Calculated properties

ZnMn₂SnO₆ (R3, rhombohedral), neutral Mn vacancy defect (site 1 of 2), supercell of 40 atoms by DFT-LDA -> net magnetic moment of the simulation cell (spin only) 25 μ_B, maximum local spin moment 4.235 μ_B
KGdS₂ (R-3m, rhombohedral), N dopant on a S site, 7.14% N doping by GGA-PBEsol -> net magnetic moment of the simulation cell (spin only) 48 μ_B, maximum local spin moment 6.920 μ_B
MgCd₃Te₄ (P-43m, cubic), Bi dopant on a Te site, 1-in-16 replacement by GGA-PBEsol (remark: doubtful: the moment doesn't fit the electron count, so bands are partly filled on this k-mesh) -> net magnetic moment of the simulation cell (spin only) 0.538 μ_B, maximum local spin moment 0.095 μ_B
GaSF (Pnnm, orthorhombic), P dopant on a S site, 1-in-8 replacement by DFT-LDA -> net magnetic moment of the simulation cell (spin only) 1 μ_B, maximum local spin moment 0.313 μ_B